TiCl4 on the bare rhenium (0001) surface, molecularly adsorbed at 0.95 per nm² by vdW-DF2 -> shortest bond from adsorbate Ti to surface Re 2.68 Å
Ni cluster of 2 atoms on the hydroxylated α-Al2O3(0001) surface, with 15.3 bridging OH per nm², not reacted with the substrate by DFT-PBEsol (remark: the same calculation in r2SCAN+rVV10 missed its lab check; may include a change of the surface itself) -> energy of the heaped or upright form less the flat-lying form -0.45 eV
rearranged configuration of clean monoclinic HfO2(001) after Br-for-O substitution (5.7 O nm⁻², 2 Br per O), cell area 1.05 nm² by r2SCAN+rVV10 (remark: a rebuilt layer, which a real surface needn't reach) -> mean Bader charge before the modification (surface Hf bonded to 2 Br of the added atoms) 2.65 e, mean Bader charge after the modification (surface Hf bonded to 2 Br of the added atoms) 2.60 e, mean length of the intact back bonds to O before the modification (surface Hf bonded to 2 Br of the added atoms) 2.152 Å, mean length of the intact back bonds to O after the modification (surface Hf bonded to 2 Br of the added atoms) 2.087 Å
the gas-phase dissociation HfCl4(NHMe2)⁺ (in loosely held pieces) → HfCl4 + HNMe2⁺ by ωB97M-V//ωB97X-D3(BJ) (remark: not checked against measurements) -> dissociation energy at 0 K 0.37 eV
reaction [Hf(OH)6]²⁻ + C2H4O2 ⇌ [Hf(C2H3O2)(OH)5]²⁻ + H2O in aqueous solution, ligand, in any protonation state: acetate by r2SCAN-D4/SMD//B3LYP-D4 with 12 explicit outer waters (remark: not checked against measurements, and ωB97M-V/SMD's mean absolute error on binding constants is 1.8 log units; a structure keeps a stray imaginary mode) -> log10 of the equilibrium constant at 25 °C 6.3
low-density non-crystalline InGaZnO4 (mass density 5.53 g/cm³), O atom (bonded to 1 In, 2 Ga and 1 Zn; 3.05 Å from the defect) at interstitial H (charge -1; as H on metal; nearest metals Zn at 1.6 Å, Zn at 2.0 Å, Zn at 2.6 Å, Ga at 3.1 Å and Ga at 3.2 Å) by HSE06 on r2SCAN geometries (remark: such values missed their lab check; a learned potential made the glass; usually not the lowest form at this charge; the sign means little, as η is near 1) -> quadrupole coupling C_Q of ¹⁷O 3.52 MHz
an isolated pair of neutral Zr and Pd atoms, lowest electronic state found, relative to the separate atoms by scalar-relativistic r2SCAN (remark: not checked against measurements) -> interaction energy (0.3 Å apart) 10879.4 eV, interaction energy (0.35 Å apart) 7438.4 eV, interaction energy (0.4 Å apart) 5221.7 eV, interaction energy (0.45 Å apart) 3672.4 eV, interaction energy (0.5 Å apart) 2665.3 eV, interaction energy (0.6 Å apart) 1515.0 eV
[Hg(NH3)(H2O)5]²⁺ = [Hg(NH3)(OH)(H2O)2]⁺ + 2 H2O + H⁺ (aqueous) by LC-ωPBE-D3(BJ)/SMD//B3LYP-D4 with no outer waters and a literature proton hydration energy (remark: the same calculation in ωB97M-V/SMD missed its lab check; the method's mean absolute error on like measurements is 4.1 log units) -> pKa at 25 °C -3.6
a-SiO2 with a surface OH coverage of 4.1 per nm², reaction [C7H18NO2Si]* + Ru(tmm)(CO)3 → [C7H18NO2Si]Ru(tmm)(CO)2* + CO (Ru(tmm)(CO)3 = tricarbonyl(trimethylenemethane)ruthenium) at a full inhibitor layer of (3-aminopropyl)triethoxysilane (bound by APTES + H* → SiC7H18NO2* + C2H6O; 1.4 per nm²), less one molecule per cell,, supercell area of 1.45 nm² by HSE06-D3(BJ)//r2SCAN+rVV10 (remark: not checked against measurements; an unconfirmed saddle; one patch of a glass that a learned potential made; the slab has a lower form) -> transition-state energy (relative to the separated reactants) 1.63 eV, activation barrier (from the adsorbed state) 2.51 eV
gas-phase dissociation GaMe3(NCMe)⁻ → GaMe3⁻ + MeCN, NCMe: acetonitrile by ωB97M-V//ωB97X-D3(BJ) (remark: not checked against measurements) -> dissociation energy at 0 K 0.77 eV
4H-SiC(0001), with one OH on each top Si atom, ordered monolayer of the silanetriol C18H40O3Si (O-H* + R-Si(OH)3 → O-Si(OH)2R* + H2O, R = octadecyl) by r2SCAN+rVV10 on rev-vdW-DF2 geometries (remark: not checked against measurements; on the hexagonally stacked one of this polytype's two terraces; the silanes aren't cross-linked; a small difference, which magnifies errors) -> reaction energy per added molecule (on going from 4.07 to 4.88 per nm², negative if favourable) 2.3 eV
PH3 on Al-terminated RuAl(100) by rev-vdW-DF2 -> shortest bond from adsorbate P to surface Ru 2.51 Å, shortest bond from adsorbate P to surface Al 2.52 Å, shortest bond from adsorbate H to surface Al 1.74 Å, longest P-H bond length within the adsorbate 1.71 Å
I2 stacking fault on (0001) in a random wurtzite Ga0.5Al0.5N alloy, no segregation by HSE06 on r2SCAN geometries (remark: the same calculation in r2SCAN missed its lab check) -> fault energy 118 mJ/m²
V_O near the interface of orthorhombic Hf0.5Zr0.5O2 with its (100) face on amorphous SiO2, site bonded to 2 Hf and 1 Zr, 5.7 Å on the orthorhombic Hf0.5Zr0.5O2 side of interface 2 by hybrid DFT (HSE06) (remark: one site in one model; the defect moves or rebonds away from this site) -> net spin moment (charge state +2) 0.00 μB, shortest distance across the vacancy, Hf-Zr (charge state +2) 3.43 Å
calcium- and zirconium-codoped wurtzite GaN, with 8.33% and 8.33% of cation sites occupied, respectively, relaxed lattice parameters and positions (zero stress), one Ga40Ca4Zr4N48 SQS, no configurational averaging by r2SCAN+rVV10 -> mean Bader charge of Ga 1.65 e, mean Bader charge of Ca 1.46 e, mean Bader charge of Zr 2.31 e, mean Bader charge of N -1.68 e
Cr adatom on a free-standing 1T-TiS2 monolayer with a nearest-neighbour S divacancy across the layer, one vacancy in the top and one in the bottom face by r2SCAN+rVV10 (remark: not checked against measurements; the empty opening is metastable; assumes that the spin changes freely; a lower state that displaces an atom of the sheet isn't counted; a site away from the opening is lower) -> barrier to pass through the sheet from its deepest site 1.51 eV